First-principles data

formula, symmetry, system, functional, Mg–O distance (4th nearest O atom) [Å], bond-stretching force constant k between Mg and its 4th closest O atom [eV/Å²], Mg–O distance (5th nearest O atom) [Å], bond-stretching force constant k between Mg and its 5th closest O atom [eV/Å²], Mg–O distance (6th nearest O atom) [Å], bond-stretching force constant k between Mg and its 6th closest O atom [eV/Å²]
alpha-Ga2O3, R-3c, "Mg on Ga's site, charge +1", PBEsol, 1.99, 4.9, 2.11, 2.2, 2.21, 0.1